formula & symmetry & case & functional & result \\
\hline
BaHfSe3 & Cmcm & (001) surface, 5.2 Å film & BEEF-vdW & calculated lowest direct bandgap 1.527 eV \\
CaYCu$_2$Ga$_4$(110) surface & Amm2, orthorhombic & 3.6 Å thin film & PBEsol & density of electronic states g(E) within roughly 0.2 eV on either side of the Fermi level 0.571 states/eV per atom \\
ScAgSe$_2$(100) surface & P2$_1$2$_1$2$_1$, orthorhombic & 9.9 Å thin film & HISS+SOC & ionization potential (IP) 6.09 eV \\
Cu$_4$Te$_2$S & P2$_1$/m, monoclinic & - & AM05 & density of electronic states g(E) within roughly 0.4 eV on either side of the Fermi level 0.475 states/eV per atom \\